First-principles data

[BEEF-vdW] Fe6GaTl (P4/mmm): formation energy from the elements = 0.15 eV atom⁻¹
[DFT-r2SCAN] ZrNbO4 (Pmmm): formation energy from the elements = -3.22 eV atom⁻¹
[DFT-PBEsol] wolframite-type MgMoO4 (P2/c): formation energy from the elements = -2.39 eV atom⁻¹ [measured: MgMoO4 (C2/m): formation enthalpy -329.9 kcal/mol, or -2.384 eV/atom (298 K)]
[DFT-HSE06] Mg6O8Sn (Fm-3m): formation energy from the elements = -2.57 eV atom⁻¹
[PET-MAD-S 1.6 (machine-learned potential)] ordered Ta0.5Nb0.5As (Pc): formation energy from the elements = -0.71 eV atom⁻¹
[DFT-PBEsol] Ni2AuSn (Amm2): formation energy from the elements = -0.08 eV atom⁻¹
[RPA@PBEsol] L12 GeMn3 (Pm-3m) (remark: doubtful: it includes the strain energy of another functional's geometry): formation energy from the elements = -0.07 eV atom⁻¹
[SevenNet-0 (machine-learned potential)] Hf4PdPt3 (Pm): formation energy from the elements = -1.03 eV atom⁻¹
[DFT-PBEsol] NbIrAgAl (P42/mmc): formation energy from the elements = -0.19 eV atom⁻¹
[vdW-DF2] PdAg3Au3In5 (P3m1) (remark: doubtful: it includes the strain energy of another functional's geometry): formation energy from the elements = 0.16 eV atom⁻¹
[DFT-PBEsol] Hf2O8TiV (Pmmn): formation energy from the elements = -3.16 eV atom⁻¹
[DFT (LDA)] Bi2CaIn2 (P6_3/mmc): formation energy from the elements = -0.32 eV atom⁻¹
[MS0] CrN5Nb3V (R3m) (remark: doubtful: it includes the strain energy of another functional's geometry): formation energy from the elements = -0.95 eV atom⁻¹
[DFT-r2SCAN] ordered Ga0.375Al0.625As0.375Sb0.625 (R3m): formation energy from the elements = -0.33 eV atom⁻¹
[DFT-PBEsol] Al2GaPAs2 (Imm2): formation energy from the elements = -0.43 eV atom⁻¹
[PET-OMat-S (machine-learned potential)] Cr2N4NbW (P3m1): formation energy from the elements = -0.48 eV atom⁻¹
[DFT-HSE06] ordered PbMg0.5Zn0.5S2 (Pmmm) (remark: doubtful: it includes the strain energy of another functional's geometry): formation energy from the elements = -0.61 eV atom⁻¹
[PET-OMat-S (machine-learned potential)] Mn6PdPt3Ni4 (P1) (remark: not the ground state): formation energy from the elements = -0.13 eV atom⁻¹
[DFT (LDA)] Bi2RbTlZn2 (P-3m1) (remark: doubtful: it includes the strain energy of another functional's geometry): formation energy from the elements = -0.07 eV atom⁻¹
[WC] C2Hf3NbSi2 (P-3m1), ordered P-3m1 structure with 0% unlike-atom pairs (remark: doubtful: it includes the strain energy of another functional's geometry): formation energy from the elements = -0.81 eV atom⁻¹
[DFT-PBEsol] Cl6InW (F-43m): formation energy from the elements = -0.90 eV atom⁻¹
[AM05] Zr4MoIr3 (I4/mmm) (remark: doubtful: it includes the strain energy of another functional's geometry): formation energy from the elements = -0.66 eV atom⁻¹
[DFT (LDA)] CdGe4Mg2O7 (R3m) (remark: doubtful: it includes the strain energy of another functional's geometry): formation energy from the elements = -1.53 eV atom⁻¹
[DFT-r2SCAN] BaCs2F4 (I4/mmm): formation energy from the elements = -3.37 eV atom⁻¹
[DFT-r2SCAN] Hf2TaNbS8 (P3m1) (remark: doubtful: it includes the strain energy of another functional's geometry): formation energy from the elements = -1.48 eV atom⁻¹
[DFT-PBEsol] AlRh6Zr (P4/mmm): formation energy from the elements = -0.58 eV atom⁻¹
[DFT (LDA)] VO (F-43m) (remark: not the ground state; doubtful: it includes the strain energy of another functional's geometry): formation energy from the elements = -1.80 eV atom⁻¹ [measured: VO (Fm-3m): formation enthalpy -100 kcal/mol, or -2.17 eV/atom (298 K)]
[DFT (LDA)] Al5Cu4Ru (C2/m) (remark: doubtful: it includes the strain energy of another functional's geometry): formation energy from the elements = -0.27 eV atom⁻¹
[DFT-r2SCAN] Co2CrMo4V5 (C2/m): formation energy from the elements = 0.07 eV atom⁻¹
[OFR2] Ir3Au (I4/mmm): formation energy from the elements = 0.32 eV atom⁻¹
[SevenNet-0 (machine-learned potential)] ordered CaAl0.5Ga0.5N (P4mm): formation energy from the elements = -0.77 eV atom⁻¹
[DFT-HSE06] CuSiSr (P6_3/mmc): formation energy from the elements = -0.32 eV atom⁻¹